Simulation summary

HSE predicts that an Al monovacancy in Sr2AlGeP [P21/m, No. 11] has a transition level above valence band (+1/0) of 0.67 eV and a transition level below conduction band (+1/0) of 0.02 eV.
r²SCAN predicts that the KNaPrNbO5 (101) surface [P4/nmm, No. 129] (Na-terminated, with 2 O beneath, from the bulk band edges) (remark: 4f levels left out) has an electron affinity of 0.66 eV.
r2SCAN+rVV10 predicts that the PuSbTe (101) surface [P4/nmm, No. 129] (Te-terminated, with Sb beneath) has a work function of 4.90 eV.
HSE predicts that the Fe3Al2Si3 (001) surface [P-1, No. 2] (Si-terminated, with Fe beneath, from the bulk band edges) has an ionization energy of 4.38 eV.
r2SCAN with HSE06 band edges predicts that a Sr-on-Sc antisite defect in SrSc2F8 [C2/m, No. 12] (remark: further charges may be stable) has a transition level above valence band (0/-1) of 2.21 eV and a transition level below conduction band (0/-1) of 5.90 eV.
r2SCAN with HSE06 band edges gives interstitial Ge in γ-Ge3N4 [Fd-3m] (remark: further charges may be stable) a transition level above valence band (+4/+2) of 1.56 eV, a transition level below conduction band (+4/+2) of 1.88 eV, a transition level above valence band (+2/0) of 2.67 eV and a transition level below conduction band (+2/0) of 0.77 eV.
PBE0 gives Sn on the Ga site neighboring Ge on the Ga site in monoclinic gallia (remark: at or just beyond a band edge in HSE06) a transition level above valence band (+2/0) of 4.69 eV and a transition level below conduction band (+2/0) of 0.22 eV.
HSE predicts that an O interstitial neighboring Ti on the Hf site in monoclinic hafnium dioxide [P21/c, No. 14] has a transition level above valence band (+2/+1) of 1.01 eV, a transition level below conduction band (+2/+1) of 4.68 eV, a transition level above valence band (+1/0) of 1.19 eV, a transition level below conduction band (+1/0) of 4.49 eV, a transition level above valence band (0/-2) of 2.37 eV and a transition level below conduction band (0/-2) of 3.32 eV.